At the r2SCAN level, Y3Ge (Pnma, No. 62) (without spin polarization) shows a density of 4.95 g/cm³, a cohesive energy of 4.61 eV/atom and a states at Fermi level of 1.301 per eV per atom.

At the r2SCAN+U level, Li4Ni3Mn3W2O16 (Cm) shows a density of 5.77 g/cm³ and an energy above competing phases of 40 meV/atom.

According to r2SCAN, FeB-type YCu (Pnma) has a density of 5.89 g/cm³, an energy above competing phases of -39 meV/atom, a cohesive energy of 4.25 eV/atom and a states at Fermi level of 0.63 per eV per atom.

At the r2SCAN level, Cu2Al6O5(BO3)4 (Cm, No. 8) shows a density of 3.16 g/cm³, an energy above competing phases of 15 meV/atom and a cohesive energy of 6.24 eV/atom.

At the r2SCAN level, BaTeS3 (Pnma, No. 62) shows a density of 4.12 g/cm³, an energy above competing phases of -44 meV/atom and a cohesive energy of 3.70 eV/atom.

According to r2SCAN+rVV10, Ca2H3I (P-3m1, No. 164) has a density of 3.54 g/cm³, an energy above competing phases of 26 meV/atom and a cohesive energy of 3.12 eV/atom.

According to r2SCAN, NaCaBN2 (I-4m2, No. 119) has a density of 1.92 g/cm³, an energy above competing phases of 64 meV/atom and a cohesive energy of 4.81 eV/atom.

At the r2SCAN level, LaNi (Cmcm, No. 63) (without spin polarization) shows a density of 7.22 g/cm³, a cohesive energy of 4.56 eV/atom and a states at Fermi level of 0.80 per eV per atom.

At the r2SCAN level, Lu2BeSi (P2_1/m, No. 11) (without spin polarization) shows a density of 8.21 g/cm³, a cohesive energy of 4.79 eV/atom and a states at Fermi level of 0.691 per eV per atom.

At the r2SCAN+rVV10 level, HfAs2 (Pnma, No. 62) shows a density of 9.80 g/cm³, an energy above competing phases of -37 meV/atom, a cohesive energy of 5.18 eV/atom and a states at Fermi level of 0.10 per eV per atom.

According to r2SCAN, MnPt7 (Fm-3m, No. 225) has a density of 19.44 g/cm³, an energy above competing phases of 0 meV/atom, a cohesive energy of 5.65 eV/atom and a states at Fermi level of 1.15 per eV per atom.

According to r2SCAN, Sr2Ge (Fm-3m, No. 225) has a density of 3.69 g/cm³, an energy above competing phases of 7 meV/atom and a cohesive energy of 3.13 eV/atom.

At the r2SCAN level, Ti2MnFe3 (P6_3/mmc, No. 194) shows a density of 6.51 g/cm³, an energy above competing phases of 11 meV/atom, a cohesive energy of 4.61 eV/atom and a states at Fermi level of 0.47 per eV per atom.

According to MS2, RbZnBi (P63/mmc) has a density of 5.63 g/cm³ and a states at Fermi level of 0.02 per eV per atom.

At the r2SCAN level, ThFeAl4 (Pmma, No. 51) shows a density of 6.22 g/cm³, an energy above competing phases of 26 meV/atom, a cohesive energy of 4.54 eV/atom and a states at Fermi level of 0.19 per eV per atom.

According to r2SCAN+rVV10, SbSOF9 (Pnma, No. 62) has a density of 3.24 g/cm³, an energy above competing phases of 36 meV/atom and a cohesive energy of 3.49 eV/atom.

At the r2SCAN level, GdNi4Cd (F-43m, No. 216) shows a density of 9.79 g/cm³, an energy above competing phases of -26 meV/atom, a cohesive energy of 4.24 eV/atom and a states at Fermi level of 0.44 per eV per atom.

According to r2SCAN, MoSi2-type Ti2Zn (I4/mmm) has a density of 5.55 g/cm³, an energy above competing phases of -5 meV/atom, a cohesive energy of 3.79 eV/atom and a states at Fermi level of 0.90 per eV per atom.

At the r2SCAN+rVV10 level, RuC4O4F6 (P-1) shows a density of 2.98 g/cm³, an energy above competing phases of 134 meV/atom and a cohesive energy of 5.05 eV/atom.

At the r2SCAN level, Ba(SCN)2 (C2/c) shows a density of 2.75 g/cm³, an energy above competing phases of 135 meV/atom and a cohesive energy of 5.27 eV/atom.

According to r2SCAN+rVV10, ordered AlSb0.5As0.5 (P-4m2, No. 115) has a density of 4.03 g/cm³, an energy above competing phases of 37 meV/atom and a cohesive energy of 3.72 eV/atom.

At the r2SCAN level, Fe13Ti7O30 (P1, No. 1) shows a density of 4.98 g/cm³, an energy above competing phases of 27 meV/atom and a cohesive energy of 5.86 eV/atom.

At the r2SCAN+U level, NaFeTi3O8 (Cm) shows a density of 4.00 g/cm³ and an energy above competing phases of 1 meV/atom. Measurements on NaFeTi3O8 (freudenbergite, C2/m) find a density of 3.97 g/cm³ (calculated from X-ray cell).

At the r2SCAN level, NaMg4As3 (P4/mmm) shows a density of 2.94 g/cm³, an energy above competing phases of 99 meV/atom and a cohesive energy of 2.76 eV/atom.